Computed values

An O atom (neighbours Ga at 1.87 Å (which has 4 O), Ga at 1.92 Å (5 O), Ga at 2.00 Å (6 O); 2.67 Å from the defect) at an O vacancy (charge +1; the missing O was bonded to 3 Ga; nearest metals Ga at 1.7 Å, Ga at 1.8 Å, Ga at 2.1 Å, Ga at 3.1 Å and Ga at 3.1 Å) in Ga2O3 in the amorphous phase was studied in r2SCAN (remark: not checked against measurements; a learned potential made the glass; this form is never the stable one in HSE06), where its one-third of the trace of the ¹⁷O hyperfine tensor equals -66.5 MHz, its smallest-magnitude principal value of the ¹⁷O hyperfine tensor equals -56.8 MHz, its ¹⁷O HFC tensor principal value of intermediate magnitude equals -57.3 MHz and its ¹⁷O hyperfine principal value (largest in magnitude) equals -85.4 MHz.

Within r2SCAN, an O atom (neighbours Ga at 1.83 Å (which has 4 O), Ga at 1.94 Å (4 O), Zn at 2.05 Å (4 O); 2.64 Å from the defect) at an O vacancy (charge +1; the missing O was bonded to 2 Ga and 1 Zn; nearest metals Ga at 1.6 Å, Ga at 1.8 Å, Zn at 2.5 Å, Ga at 3.0 Å and Zn at 3.3 Å) in amorphous Ga-Zn-O with Ga:Zn = 1:1 (remark: not checked against measurements; a learned potential made the glass; this form is never the stable one in HSE06) is found to have a one-third of the trace of the ¹⁷O hyperfine tensor of -91.0 MHz, a smallest-magnitude principal value of the ¹⁷O hyperfine tensor of -68.0 MHz, a ¹⁷O HFC tensor principal value of intermediate magnitude of -69.0 MHz and a ¹⁷O hyperfine principal value (largest in magnitude) of -137 MHz.

An O atom (neighbours Ga at 2.05 Å (which has 5 O), In at 2.08 Å (5 O), In at 2.14 Å (4 O); 2.84 Å from the defect) at an O vacancy (charge +1; the missing O was bonded to 3 In; nearest metals In at 1.9 Å, In at 2.2 Å, In at 2.3 Å, Ga at 3.0 Å and Zn at 3.1 Å) in amorphous InGaZnO_x (In/Ga/Zn molar ratio 4/2/3) was studied in LAK on r2SCAN geometries (remark: not checked against measurements; a learned potential made the glass; it may ionize in a larger cell; this form is never the stable one in HSE06), where its one-third of the trace of the ¹⁷O hyperfine tensor equals -48.8 MHz, its smallest-magnitude principal value of the ¹⁷O hyperfine tensor equals -38.5 MHz, its ¹⁷O HFC tensor principal value of intermediate magnitude equals -38.8 MHz and its ¹⁷O hyperfine principal value (largest in magnitude) equals -69.2 MHz.

An O atom (neighbours Ga at 1.89 Å (which has 4 O), Zn at 2.01 Å (5 O), Zn at 2.12 Å (5 O), In at 2.27 Å (6 O); 2.49 Å from the defect) at interstitial H (charge 0; as H on metal; nearest metals Zn at 1.7 Å, Zn at 2.3 Å, In at 2.7 Å, Ga at 2.7 Å and Zn at 3.0 Å) in amorphous InGaZnO_x (In/Ga/Zn molar ratio 1/1/2) was studied in r2SCAN (remark: a learned potential made the glass; this form is never the stable one in HSE06), where its one-third of the trace of the ¹⁷O hyperfine tensor equals -29.5 MHz, its smallest-magnitude principal value of the ¹⁷O hyperfine tensor equals -15.7 MHz, its ¹⁷O HFC tensor principal value of intermediate magnitude equals -15.9 MHz and its ¹⁷O hyperfine principal value (largest in magnitude) equals -56.8 MHz.

Within LAK on r2SCAN geometries, an O atom (neighbours Zn at 1.90 Å (which has 3 O), Zn at 1.96 Å (4 O), Zn at 1.97 Å (4 O), Zn at 2.19 Å (5 O); 3.84 Å from the defect) at an O vacancy holding one H (charge 0; as H on metal; the missing O was bonded to 2 In and 2 Zn; nearest metals Zn at 2.0 Å, In at 2.1 Å, In at 2.4 Å, Zn at 3.0 Å and Zn at 3.1 Å) in amorphous In-Zn-O with In:Zn = 1:3 (remark: not checked against measurements; a learned potential made the glass; this form is never the stable one in HSE06) is found to have a one-third of the trace of the ¹⁷O hyperfine tensor of -36.4 MHz, a smallest-magnitude principal value of the ¹⁷O hyperfine tensor of -24.7 MHz, a ¹⁷O HFC tensor principal value of intermediate magnitude of -25.0 MHz and a ¹⁷O hyperfine principal value (largest in magnitude) of -59.5 MHz.

An O atom (neighbours Ga at 1.82 Å (which has 3 O), Zn at 1.94 Å (4 O), Zn at 2.02 Å (4 O); 5.92 Å from the defect) at an O vacancy holding one H (charge 0; as H on metal; the missing O was bonded to 1 Ga and 3 Zn; nearest metals Ga at 1.7 Å, Zn at 2.2 Å, Zn at 2.3 Å, Zn at 2.7 Å and Zn at 3.3 Å) in amorphous Ga-Zn-O with Ga:Zn = 1:5 was studied in r2SCAN (remark: not checked against measurements; a learned potential made the glass; it may ionize in a larger cell; this form is never the stable one in HSE06), where its one-third of the trace of the ¹⁷O hyperfine tensor equals -46.6 MHz, its smallest-magnitude principal value of the ¹⁷O hyperfine tensor equals -29.3 MHz, its ¹⁷O HFC tensor principal value of intermediate magnitude equals -29.7 MHz and its ¹⁷O hyperfine principal value (largest in magnitude) equals -81.0 MHz.

An O atom (neighbours Zn at 1.97 Å (which has 4 O), Zn at 1.98 Å (4 O), In at 2.15 Å (5 O), In at 2.22 Å (6 O); 2.53 Å from the defect) at an O vacancy (charge +1; the missing O was bonded to 2 In and 1 Zn; nearest metals In at 2.0 Å, In at 2.0 Å, Zn at 2.2 Å, Zn at 3.1 Å and Ga at 3.1 Å) in amorphous InGaZnO4 of low density (5.24 g/cm³) was studied in r2SCAN (remark: not checked against measurements; a learned potential made the glass; this form is never the stable one in HSE06), where its one-third of the trace of the ¹⁷O hyperfine tensor equals -65.3 MHz, its smallest-magnitude principal value of the ¹⁷O hyperfine tensor equals -54.3 MHz, its ¹⁷O HFC tensor principal value of intermediate magnitude equals -54.4 MHz and its ¹⁷O hyperfine principal value (largest in magnitude) equals -87.2 MHz.

An O atom (neighbours Ga at 1.94 Å (which has 5 O), Zn at 1.95 Å (3 O), Zn at 2.05 Å (5 O), In at 2.23 Å (6 O); 3.09 Å from the defect) at an O vacancy (charge +1; the missing O was bonded to 1 Ga and 3 Zn; nearest metals Zn at 1.8 Å, Zn at 2.1 Å, Zn at 2.3 Å, Ga at 2.7 Å and Zn at 2.9 Å) in amorphous InGaZnO_x (In/Ga/Zn molar ratio 1/3/6) was studied in HSE06 on r2SCAN geometries (remark: not checked against measurements; a learned potential made the glass; this form is never the stable one in HSE06), where its one-third of the trace of the ¹⁷O hyperfine tensor equals -37.6 MHz, its smallest-magnitude principal value of the ¹⁷O hyperfine tensor equals -29.3 MHz, its ¹⁷O HFC tensor principal value of intermediate magnitude equals -29.6 MHz and its ¹⁷O hyperfine principal value (largest in magnitude) equals -54.0 MHz.

Within r2SCAN, an O atom (neighbours In at 2.14 Å (which has 6 O), In at 2.17 Å (4 O), Zn at 2.20 Å (5 O), In at 2.21 Å (6 O); 3.76 Å from the defect) at an O vacancy holding one H (charge 0; as H on metal; the missing O was bonded to 3 In and 1 Ga; nearest metals In at 2.0 Å, Ga at 2.1 Å, In at 2.2 Å, In at 2.3 Å and Zn at 3.2 Å) in amorphous In-Ga-Zn oxide (In:Ga:Zn = 3:1:2) (remark: not checked against measurements; a learned potential made the glass; it may ionize in a larger cell; this form is never the stable one in HSE06) is found to have a one-third of the trace of the ¹⁷O hyperfine tensor of -37.3 MHz, a smallest-magnitude principal value of the ¹⁷O hyperfine tensor of -28.0 MHz, a ¹⁷O HFC tensor principal value of intermediate magnitude of -28.1 MHz and a ¹⁷O hyperfine principal value (largest in magnitude) of -55.7 MHz.

An O atom (neighbours Zn at 2.08 Å (which has 4 O), In at 2.17 Å (4 O), In at 2.22 Å (5 O), In at 2.35 Å (5 O); 2.0 Å from the defect) at an O vacancy (charge +1; the missing O was bonded to 4 In; nearest metals In at 1.9 Å, In at 2.1 Å, In at 2.1 Å, In at 2.5 Å and Zn at 3.2 Å) in amorphous InGaZnO_x (In/Ga/Zn molar ratio 5/1/3) was studied in r2SCAN (remark: not checked against measurements; a learned potential made the glass; the structure isn't a minimum in HSE06; it may ionize in a larger cell; this form is never the stable one in HSE06), where its one-third of the trace of the ¹⁷O hyperfine tensor equals -75.0 MHz, its smallest-magnitude principal value of the ¹⁷O hyperfine tensor equals -66.0 MHz, its ¹⁷O HFC tensor principal value of intermediate magnitude equals -66.0 MHz and its ¹⁷O hyperfine principal value (largest in magnitude) equals -95.0 MHz.

Within LAK on r2SCAN geometries, an O atom (neighbours Ga at 1.91 Å (which has 4 O), Ga at 2.16 Å (5 O), In at 2.21 Å (5 O), In at 2.23 Å (6 O); 3.27 Å from the defect) at an O vacancy (charge +1; the missing O was bonded to 1 In, 2 Ga and 1 Zn; nearest metals In at 2.1 Å, Ga at 2.4 Å, Zn at 2.6 Å, Ga at 2.8 Å and Zn at 3.2 Å) in amorphous InGaZnO_x (In/Ga/Zn molar ratio 1/4/1) (remark: not checked against measurements; a learned potential made the glass; this form is never the stable one in HSE06) is found to have a one-third of the trace of the ¹⁷O hyperfine tensor of -95.0 MHz, a smallest-magnitude principal value of the ¹⁷O hyperfine tensor of -77.0 MHz, a ¹⁷O HFC tensor principal value of intermediate magnitude of -77.0 MHz and a ¹⁷O hyperfine principal value (largest in magnitude) of -132 MHz.

An O atom (neighbours Ga at 1.87 Å (which has 4 O), Zn at 1.99 Å (5 O), In at 2.13 Å (4 O); 5.29 Å from the defect) at an O vacancy (charge +1; the missing O was bonded to 2 Ga and 1 Zn; nearest metals Zn at 2.0 Å, Ga at 2.3 Å, Ga at 2.4 Å, Ga at 3.0 Å and In at 3.4 Å) in amorphous InGaZnO_x (In/Ga/Zn molar ratio 1/3/2) was studied in r2SCAN (remark: not checked against measurements; a learned potential made the glass; this form is never the stable one in HSE06), where its one-third of the trace of the ¹⁷O hyperfine tensor equals -98.0 MHz, its smallest-magnitude principal value of the ¹⁷O hyperfine tensor equals -80.0 MHz, its ¹⁷O HFC tensor principal value of intermediate magnitude equals -81.0 MHz and its ¹⁷O hyperfine principal value (largest in magnitude) equals -134 MHz.

An O atom (neighbours Ga at 1.85 Å (which has 3 O), Zn at 2.13 Å (5 O), Zn at 2.14 Å (5 O), In at 2.26 Å (5 O); 2.87 Å from the defect) at an O vacancy (charge +1; the missing O was bonded to 2 In, 1 Ga and 1 Zn; nearest metals Ga at 1.8 Å, Zn at 1.9 Å, In at 2.7 Å, In at 2.7 Å and Zn at 3.3 Å) in amorphous InGaZnO_x (In/Ga/Zn molar ratio 2/1/2) was studied in LAK on r2SCAN geometries (remark: not checked against measurements; a learned potential made the glass; this form is never the stable one in HSE06), where its one-third of the trace of the ¹⁷O hyperfine tensor equals -32.0 MHz, its smallest-magnitude principal value of the ¹⁷O hyperfine tensor equals -22.8 MHz, its ¹⁷O HFC tensor principal value of intermediate magnitude equals -23.5 MHz and its ¹⁷O hyperfine principal value (largest in magnitude) equals -49.6 MHz.

An O atom (neighbours Zn at 1.89 Å (which has 4 O), Zn at 1.90 Å (4 O), In at 2.04 Å (4 O); 3.15 Å from the defect) at an O vacancy (charge +1; the missing O was bonded to 1 In and 3 Zn; nearest metals In at 1.8 Å, Zn at 1.9 Å, Zn at 2.2 Å, Zn at 2.6 Å and Zn at 3.3 Å) in amorphous In-Zn-O with In:Zn = 1:1 was studied in LAK on r2SCAN geometries (remark: not checked against measurements; a learned potential made the glass; it may ionize in a larger cell; this form is never the stable one in HSE06), where its one-third of the trace of the ¹⁷O hyperfine tensor equals -31.4 MHz, its smallest-magnitude principal value of the ¹⁷O hyperfine tensor equals -22.5 MHz, its ¹⁷O HFC tensor principal value of intermediate magnitude equals -22.6 MHz and its ¹⁷O hyperfine principal value (largest in magnitude) equals -49.0 MHz.

An O atom (neighbours Ga at 1.84 Å (which has 4 O), Ga at 1.90 Å (5 O), Ga at 2.16 Å (4 O), Ga at 2.25 Å (5 O); 2.34 Å from the defect) at an O vacancy (charge +1; the missing O was bonded to 1 In, 2 Ga and 1 Zn; nearest metals Ga at 1.8 Å, Ga at 2.3 Å, In at 2.3 Å, Zn at 2.8 Å and Ga at 3.4 Å) in amorphous InGaZnO_x (In/Ga/Zn molar ratio 2/3/1) was studied in LAK on r2SCAN geometries (remark: not checked against measurements; a learned potential made the glass; this form is never the stable one in HSE06), where its one-third of the trace of the ¹⁷O hyperfine tensor equals -51.4 MHz, its smallest-magnitude principal value of the ¹⁷O hyperfine tensor equals -41.9 MHz, its ¹⁷O HFC tensor principal value of intermediate magnitude equals -42.1 MHz and its ¹⁷O hyperfine principal value (largest in magnitude) equals -70.1 MHz.

Within HSE06 on r2SCAN geometries, an O atom (neighbours Ga at 1.83 Å (which has 4 O), Ga at 1.94 Å (5 O), Zn at 2.05 Å (5 O); H at 2.29 Å; 2.29 Å from the defect) at interstitial H (charge 0; as H on metal; nearest metals Zn at 1.7 Å, Ga at 1.9 Å, Ga at 2.7 Å, Zn at 2.9 Å and Ga at 2.9 Å) in amorphous Ga-Zn-O with Ga:Zn = 1:2 (remark: a learned potential made the glass; the structure isn't a minimum in HSE06; this form is never the stable one in HSE06) is found to have a one-third of the trace of the ¹⁷O hyperfine tensor of -28.4 MHz, a smallest-magnitude principal value of the ¹⁷O hyperfine tensor of -7.9 MHz, a ¹⁷O HFC tensor principal value of intermediate magnitude of -8.0 MHz and a ¹⁷O hyperfine principal value (largest in magnitude) of -69.2 MHz.

Within r2SCAN, an O atom (neighbours Ga at 1.86 Å (which has 3 O), Ga at 1.87 Å (4 O), Ga at 2.06 Å (5 O); 2.69 Å from the defect) at an O vacancy holding one H (charge 0; as H on metal; the missing O was bonded to 2 Ga and 1 Zn; nearest metals Ga at 1.6 Å, Ga at 1.8 Å, Zn at 2.1 Å, Ga at 3.2 Å and Ga at 3.3 Å) in amorphous Ga-Zn oxide (Ga:Zn = 2:1) (remark: not checked against measurements; a learned potential made the glass; this form is never the stable one in HSE06) is found to have a one-third of the trace of the ¹⁷O hyperfine tensor of -50.3 MHz, a smallest-magnitude principal value of the ¹⁷O hyperfine tensor of -36.1 MHz, a ¹⁷O HFC tensor principal value of intermediate magnitude of -36.7 MHz and a ¹⁷O hyperfine principal value (largest in magnitude) of -78.0 MHz.

An O atom (neighbours Zn at 1.95 Å (which has 4 O), Zn at 2.01 Å (4 O), Zn at 2.08 Å (4 O), Ga at 2.10 Å (4 O); 2.51 Å from the defect) at an O vacancy (charge +1; the missing O was bonded to 2 In, 1 Ga and 1 Zn; nearest metals Ga at 1.8 Å, In at 2.3 Å, In at 2.4 Å, Zn at 2.5 Å and Ga at 3.2 Å) in amorphous InGaZnO_x (In/Ga/Zn molar ratio 2/1/3) was studied in r2SCAN (remark: not checked against measurements; a learned potential made the glass; it may ionize in a larger cell; this form is never the stable one in HSE06), where its one-third of the trace of the ¹⁷O hyperfine tensor equals -55.1 MHz, its smallest-magnitude principal value of the ¹⁷O hyperfine tensor equals -49.1 MHz, its ¹⁷O HFC tensor principal value of intermediate magnitude equals -49.5 MHz and its ¹⁷O hyperfine principal value (largest in magnitude) equals -66.8 MHz.

An O atom (neighbours Ga at 1.85 Å (which has 4 O), Zn at 1.93 Å (3 O), Zn at 2.23 Å (4 O), In at 2.37 Å (5 O); 3.3 Å from the defect) at an O vacancy (charge +1; the missing O was bonded to 4 Zn; nearest metals Zn at 1.9 Å, Zn at 1.9 Å, Zn at 2.7 Å, Zn at 2.7 Å and Zn at 3.4 Å) in amorphous In-Ga-Zn oxide (In:Ga:Zn = 1:1:4) was studied in LAK on r2SCAN geometries (remark: not checked against measurements; a learned potential made the glass; it may ionize in a larger cell; this form is never the stable one in HSE06), where its one-third of the trace of the ¹⁷O hyperfine tensor equals -32.4 MHz, its smallest-magnitude principal value of the ¹⁷O hyperfine tensor equals -24.3 MHz, its ¹⁷O HFC tensor principal value of intermediate magnitude equals -24.8 MHz and its ¹⁷O hyperfine principal value (largest in magnitude) equals -48.1 MHz.

An O atom (neighbours Ga at 1.90 Å (which has 5 O), Ga at 1.91 Å (4 O), Ga at 1.92 Å (4 O); 2.31 Å from the defect) at interstitial H (charge 0; as H on metal; nearest metals Ga at 2.0 Å, Ga at 2.4 Å, Ga at 2.9 Å, Ga at 3.0 Å and Ga at 3.0 Å) in amorphous Ga-Zn-O with Ga:Zn = 5:1 was studied in HSE06 on r2SCAN geometries (remark: a learned potential made the glass; this form is never the stable one in HSE06), where its one-third of the trace of the ¹⁷O hyperfine tensor equals -63.1 MHz, its smallest-magnitude principal value of the ¹⁷O hyperfine tensor equals -49.3 MHz, its ¹⁷O HFC tensor principal value of intermediate magnitude equals -49.8 MHz and its ¹⁷O hyperfine principal value (largest in magnitude) equals -90.1 MHz.

An O atom (neighbours Ga at 1.79 Å (which has 3 O), Zn at 1.90 Å (4 O), In at 2.08 Å (6 O); 3.0 Å from the defect) at an O vacancy (charge +1; the missing O was bonded to 1 In, 1 Ga and 2 Zn; nearest metals Ga at 1.8 Å, In at 2.3 Å, Zn at 2.3 Å, Zn at 2.5 Å and Zn at 3.4 Å) in amorphous InGaZnO_x (In/Ga/Zn molar ratio 4/1/1) was studied in LAK on r2SCAN geometries (remark: not checked against measurements; a learned potential made the glass; it may ionize in a larger cell; this form is never the stable one in HSE06), where its one-third of the trace of the ¹⁷O hyperfine tensor equals -52.5 MHz, its smallest-magnitude principal value of the ¹⁷O hyperfine tensor equals -43.6 MHz, its ¹⁷O HFC tensor principal value of intermediate magnitude equals -43.6 MHz and its ¹⁷O hyperfine principal value (largest in magnitude) equals -70.2 MHz.

Within LAK on r2SCAN geometries, an O atom (neighbours Ga at 1.80 Å (which has 5 O), Ga at 1.86 Å (4 O), In at 2.07 Å (4 O); 3.74 Å from the defect) at an O vacancy holding one H (charge 0; as H on metal; the missing O was bonded to 3 In; nearest metals In at 1.9 Å, In at 2.1 Å, Ga at 3.2 Å, In at 3.3 Å and In at 3.5 Å) in amorphous In-Ga-O with In:Ga = 1:1 (remark: not checked against measurements; a learned potential made the glass; it may ionize in a larger cell; this form is never the stable one in HSE06) is found to have a one-third of the trace of the ¹⁷O hyperfine tensor of -57.9 MHz, a smallest-magnitude principal value of the ¹⁷O hyperfine tensor of -47.3 MHz, a ¹⁷O HFC tensor principal value of intermediate magnitude of -47.9 MHz and a ¹⁷O hyperfine principal value (largest in magnitude) of -78.5 MHz.

Within LAK on r2SCAN geometries, an O atom (neighbours Ga at 1.86 Å (which has 5 O), Ga at 1.89 Å (3 O), Ga at 1.99 Å (5 O); 3.02 Å from the defect) at an O vacancy (charge +1; the missing O was bonded to 3 Ga; nearest metals Ga at 1.9 Å, Ga at 2.0 Å, Ga at 2.5 Å, In at 3.2 Å and Ga at 3.3 Å) in amorphous In-Ga-O with In:Ga = 1:2 (remark: not checked against measurements; a learned potential made the glass; it may ionize in a larger cell; this form is never the stable one in HSE06) is found to have a one-third of the trace of the ¹⁷O hyperfine tensor of -67.9 MHz, a smallest-magnitude principal value of the ¹⁷O hyperfine tensor of -57.1 MHz, a ¹⁷O HFC tensor principal value of intermediate magnitude of -57.3 MHz and a ¹⁷O hyperfine principal value (largest in magnitude) of -89.3 MHz.